Calculated properties

Calculations on wüstite (FeO) (r2SCAN+U relaxed structure) with hybrid DFT (HSE06) yield a calculated least direct gap of 2.62 eV.